* methylated amorphous SiO2 with 2.8 Si-CH3/nm² and 1.4 OH/nm² (model of SiOCH), tricarbonyl(trimethylenemethane)ruthenium adsorbed on a full inhibitor layer of 1,3-dimethylimidazol-2-ylidene (bound by IMe + H* → C5H9N2*; 0.7 per nm²), 1.45 nm² surface unit cell: HSE06-D3(BJ)//r2SCAN+rVV10 (remark: not checked against measurements; one patch of a glass that a learned potential made; the slab may have a lower form) molecular adsorption energy, E(surface + molecule) − E(surface) − E(molecule) -0.58 eV